{"formula": "Br6 Cd2 Cs1 Rb1", "sg": "Fm-3m", "xc": "r2SCAN meta-GGA", "average electron effective mass [m_e]": 0.19}
{"formula": "2H-CuGaO2", "sg": "P63/mmc", "case": "(11-20) surface, 7.4 Å film", "xc": "HSEsol", "EA [eV]": 3.60}
{"formula": "NiZnSn2", "sg": "P-3m1", "case": "(11-20) surface, 8.3 Å film", "xc": "DFT (PBEsol)", "avg. NN distance rNN [Å]": 2.531, "vertical distance between the film's topmost and bottommost nuclei [Å]": 6.384, "shortest interatomic contact [Å]": 2.492}
{"formula": "Al7 Ga1", "sg": "Cmmm", "case": "neutral Ga monovacancy, 32-atom supercell", "xc": "DFT (PBEsol)", "electronic density of states near the Fermi level (within about 0.4 eV) [states/eV per atom]": 0.408}